According to harmonic transition-state theory on r2SCAN+rVV10//rev-vdW-DF2, the reaction TiCpCl3* + Al(CH3)2Cl* → TiCpCl2* + Al(CH3)2Cl2* on Al-terminated γ-TiAl(110) (remark: the same calculation in rev-vdW-DF2 missed its lab check on barriers; the energy of spin polarization is rev-vdW-DF2's; the program warned about an electronic state; only an estimate, as no saddle converged; the slab's lower magnetic state isn't used; further bonds break past the saddle) has a log10 of the reverse rate constant in s⁻¹ at 300 °C, per site at unit coverages of 3.4.
According to r2SCAN+rVV10//rev-vdW-DF2, splitting of Hf(NH2)Cl4* into HfCl4* + NH2* on the mixed hafnium/nitrogen-terminated HfN(100) surface (remark: this method puts whole depositions too far uphill; the program warned about an electronic state) has a Δ_rE for separately adsorbed species of 0.20 eV.
At the HSE06 + transition-state theory with a kT/h prefactor level, V_O near the a-Y2O3/a-SiO2 interface (0.7 Å into the amorphous Y2O3 from interface 1, total charge +1, reaction: H in the O vacancy → the vacancy + H on a nearby anion) (remark: one path at one site in one model; the products have a lower arrangement; not checked against measurements) shows a base-10 logarithm of the reverse rate constant (s⁻¹) including zero-point energy at 125 °C of 4.7 and a base-10 logarithm of the reverse rate constant (s⁻¹) including zero-point energy at 400 °C of 8.3.
According to r2SCAN+rVV10, wurtzite GaN with Gd on 33.3% of the cation sites ((0001) film at +2% biaxial strain, one quasi-random Ga32Gd16N48 cell) (remark: not checked against measurements) has a static dielectric constant perpendicular to c at fixed strain of 12.55 and an ε_33^S (static) of 16.38.